First-principles data

compound & symmetry & theory & mean bond length between the N site and its 6 nearest neighbours [Å] \\
\hline
AsN3Nb2Ta2 & C2 & DFT (LDA) & 2.298 \\